{"formula": "clean Co(0001) surface", "case": "reaction Ru(EtCp)2 → Ru(EtCp)* + EtCp* (Ru(EtCp)2 = bis(ethylcyclopentadienyl)ruthenium) at a full inhibitor layer of 3-hexyne (bound by hexyne → C6H9* + ½ H2; 3.4 per nm²), less one molecule per cell,, 1.47 nm² cell, gas at 10 Pa", "xc": "transition-state theory on optB88-vdW//r²SCAN+rVV10", "remark": "not checked against measurements; from a constrained structure, not a true saddle; with estimated vibrations", "lg(k/s⁻¹) for the reaction starting from the adsorbed state, 250 °C": -13.7}
{"formula": "clean Ru(0001) surface", "case": "reaction [C7H5O]* + Hf(NMe2)4 → NMe2* + [C7H5O]Hf(NMe2)3* (Hf(NMe2)4 = tetrakis(dimethylamido)hafnium) at a full inhibitor layer of benzaldehyde (bound by benzaldehyde → C7H5O* + ½ H2; 2.5 per nm²), 1.57 nm² cell, gas at 10 Pa", "xc": "transition-state theory on optB88-vdW//r²SCAN+rVV10", "remark": "not checked against measurements; from a constrained structure, not a true saddle; with estimated vibrations", "lg(k/s⁻¹) for the reaction starting from the adsorbed state, 250 °C": -13.0}
{"formula": "amorphous Si3N4 with 4.3 NH2 and 4.3 NH per 100 Å² of surface", "case": "reaction N-H* + HfCp(NMe2)3 → N-Hf(C5H5)(NMe2)2* + HNMe2 (HfCp(NMe2)3 = (cyclopentadienyl)tris(dimethylamido)hafnium) at a full inhibitor layer of butylamine (bound by BuNH2 → C4H11N*; 1.7 per nm²), less one molecule per cell,, 1.16 nm² cell, gas at 10 Pa", "xc": "transition-state theory on ωB97M-V//r²SCAN+rVV10", "remark": "not checked against measurements; its edge-sharing tetrahedra may be unusually reactive; one patch of a glass that a learned potential made; the slab has a lower form; with estimated vibrations", "lg(k/s⁻¹) for the reaction starting from the adsorbed state, 250 °C": 1.0}
{"formula": "bare (100) face of TiN", "case": "reaction WCl5 → WCl4* + Cl* at a full inhibitor layer of acetic acid (bound by AcOH → C2H3O2* + ½ H2; 5.6 per nm²), 1.78 nm² cell, gas at 10 Pa", "xc": "transition-state theory on rev-vdW-DF2//r²SCAN+rVV10", "remark": "not checked against measurements; a higher saddle may lie on the way; each molecule is taken to wait as the bound ion; the adsorbed precursor is ionized, so this holds only at about one per cell; with estimated vibrations", "lg(k/s⁻¹) for the reaction starting from the adsorbed state, 400 °C": -11.4}
{"formula": "amorphous SiO2 with 4.1 OH per nm²", "case": "reaction O-[C4H12NSi]* + HfCp2Me2 → O-Hf(C5H5)2Me* + [C4H12NSi]Me (HfCp2Me2 = bis(cyclopentadienyl)dimethylhafnium) at a full inhibitor layer of bis(dimethylamino)dimethylsilane (bound by SiMe2(NMe2)2 + H* → SiC4H12N* + C2H7N; 2.1 per nm²), 1.45 nm² cell, gas at 10 Pa", "xc": "transition-state theory on ωB97M-V//r²SCAN+rVV10", "remark": "not checked against measurements; a higher saddle may lie on the way; from a constrained structure, not a true saddle; one patch of a glass that a learned potential made; the slab has a lower form; with estimated vibrations", "lg(k/s⁻¹) for the reaction starting from the adsorbed state, 250 °C": -15.3}
{"formula": "H/Si(100)-(2×1) at one H per dimer atom", "case": "reaction Si-H* + Hf(NMe2)4 → Si-Hf(NMe2)3* + HNMe2 (Hf(NMe2)4 = tetrakis(dimethylamido)hafnium) at a full inhibitor layer of butylphosphonic acid (bound by BuPO3H2 + H* → PC4H10O3* + H2; 5.1 per nm²), 1.18 nm² cell, gas at 10 Pa", "xc": "transition-state theory on HSE06-D3(BJ)//r²SCAN+rVV10", "remark": "not checked against measurements; a surface atom is drawn up, over an unknown barrier; from a constrained structure, not a true saddle; its electronic state is in doubt; other bonds change too; with estimated vibrations", "lg(k/s⁻¹) for the reaction starting from the adsorbed state, 250 °C": -55.6}
{"formula": "amorphous HfO2 with 6.7×10¹⁴ OH/cm²", "case": "reaction O-[C4H12NSi]* + HfCp2Me2 → O-Hf(C5H5)2Me* + [C4H12NSi]Me (HfCp2Me2 = bis(cyclopentadienyl)dimethylhafnium) at a full inhibitor layer of bis(dimethylamino)dimethylsilane (bound by SiMe2(NMe2)2 + H* → SiC4H12N* + C2H7N; 1.7 per nm²), 1.19 nm² cell, gas at 10 Pa", "xc": "transition-state theory on rev-vdW-DF2//r²SCAN+rVV10", "remark": "not checked against measurements; a higher saddle may lie on the way; from a constrained structure, not a true saddle; one patch of a glass that a learned potential made; with estimated vibrations", "lg(k/s⁻¹) for the reaction starting from the adsorbed state, 250 °C": -21.0}
{"formula": "clean W(110) surface", "case": "reaction HfCp2Me2 → Hf(C5H5)2Me* + Me* (HfCp2Me2 = bis(cyclopentadienyl)dimethylhafnium) at a full inhibitor layer of ethanol (bound by EtOH → C2H5O* + ½ H2; 6.7 per nm²), 1.48 nm² cell, gas at 10 Pa", "xc": "transition-state theory on rev-vdW-DF2//r²SCAN+rVV10", "remark": "not checked against measurements; its electronic state is in doubt; the inhibitors move aside, over an unknown barrier; with estimated vibrations", "lg(k/s⁻¹) for the reaction starting from the adsorbed state, 250 °C": -23.5}
{"formula": "amorphous Al2O3 with 7.2×10¹⁴ OH/cm²", "case": "reaction O-H* + MoCl5 → O-MoCl4* + HCl at a full inhibitor layer of isopropanol (bound by iPrOH + OH* → C3H7O* + H2O; 3.6 per nm²), less one molecule per cell,, 1.11 nm² cell, gas at 10 Pa", "xc": "transition-state theory on HSE06-D3(BJ)//r²SCAN+rVV10", "remark": "not checked against measurements; one patch of a glass that a learned potential made; the slab has a lower form; with estimated vibrations", "lg(k/s⁻¹) for the reaction starting from the adsorbed state, 400 °C": 7.9}
{"formula": "Cu2O(100) with 5.6 bridging OH per 100 Å² (model for the native oxide on copper)", "case": "reaction Ru(tmm)(CO)3 → Ru(tmm)(CO)2* + CO (Ru(tmm)(CO)3 = tricarbonyl(trimethylenemethane)ruthenium) at a full inhibitor layer of (dimethylamino)trimethylsilane (bound by SiMe3(NMe2) + H* → SiC3H9* + C2H7N; 2.8 per nm²), 1.43 nm² cell, gas at 10 Pa", "xc": "transition-state theory on HSE06-D3(BJ)//r²SCAN+rVV10", "remark": "not checked against measurements; from a constrained structure, not a true saddle; with estimated vibrations", "lg(k/s⁻¹) for the reaction starting from the adsorbed state, 250 °C": -24.2}
{"formula": "amorphous WO3 with 4.1 OH per nm² (a model of tungsten's native oxide)", "case": "reaction Ru(tmm)(CO)3 → Ru(tmm)(CO)2* + CO (Ru(tmm)(CO)3 = tricarbonyl(trimethylenemethane)ruthenium) at a full inhibitor layer of acetic acid (bound by AcOH + OH* → C2H3O2* + H2O; 3.4 per nm²), less one molecule per cell,, 1.46 nm² cell, gas at 10 Pa", "xc": "transition-state theory on HSE06-D3(BJ)//r²SCAN+rVV10", "remark": "not checked against measurements; from a constrained structure, not a true saddle; one patch of a glass that a learned potential made; with estimated vibrations", "lg(k/s⁻¹) for the reaction starting from the adsorbed state, 250 °C": -6.8}
{"formula": "amorphous MoO3 with 4.1 OH per nm² (a model of molybdenum's native oxide)", "case": "reaction [C6H6N]* + HfCl4 → Cl* + [C6H6N]HfCl3 at a full inhibitor layer of aniline (bound by aniline + OH* → C6H6N* + H2O; 2.7 per nm²), 1.46 nm² cell, gas at 10 Pa", "xc": "transition-state theory on optB88-vdW//r²SCAN+rVV10", "remark": "not checked against measurements; from a constrained structure, not a true saddle; one patch of a glass that a learned potential made; the products lie above the transition state; with estimated vibrations", "lg(k/s⁻¹) for the reaction starting from the adsorbed state, 250 °C": -2.1}
{"formula": "bare Mo(110)", "case": "reaction [C4H9S]* + Mo(NMe2)4 → NMe2* + [C4H9S]Mo(NMe2)3 (Mo(NMe2)4 = tetrakis(dimethylamido)molybdenum) at a full inhibitor layer of butanethiol (bound by BuSH → C4H9S* + ½ H2; 5.9 per nm²), less one molecule per cell,, 1.54 nm² cell, gas at 10 Pa", "xc": "transition-state theory on rev-vdW-DF2//r²SCAN+rVV10", "remark": "not checked against measurements; from a constrained structure, not a true saddle; its electronic state is in doubt; with estimated vibrations", "lg(k/s⁻¹) for the reaction starting from the adsorbed state, 250 °C": -55.8}
{"formula": "amorphous Ta2O5 with 4.7×10¹⁴ OH/cm²", "case": "reaction O-H* + MoOCl4 → O-MoCl4(OH)*, 1.27 nm² cell, gas at 10 Pa", "xc": "transition-state theory on rev-vdW-DF2//r²SCAN+rVV10", "remark": "this method missed its lab check on sticking probabilities; includes a surface proton's move; one patch of a glass that a learned potential made; the slab has a lower form; with estimated vibrations", "lg(k/s⁻¹) for the reaction starting from the adsorbed state, 250 °C": 6.3}